Computed values

1. vanadium(IV) oxide (C2), (001) facet: r2SCAN surface energy 0.6 J/m²
2. BiGeTe3 (P-31m): vdW-DF-cx net magnetic moment 0.0 μB per atom
3. chalcopyrite Ga0.5Al0.5N, (110) facet: r2SCAN adsorption energy of whole H2 in r2SCAN -0.20 eV
4. TaMoC (C2/m), neutral vacant C site, C-rich regime: r2SCAN formation energy 2.2 eV
5. nickel digermanide (Cmce), interstitial F: r2SCAN binding energy of one added F atom 1.65 eV, volume that one added F atom takes up 12.9 Å³, change of the cell's net moment with one F atom added 0.00 μB
6. CsAuI2Cl (I4/mmm): r2SCAN+rVV10 formation energy -1.0 eV per atom
7. AgAl (P-6m2): r2SCAN bulk modulus 105 GPa
8. Ta2Be3Al (P63/mmc), (10-11) surface: r2SCAN surface energy 2.9 J/m²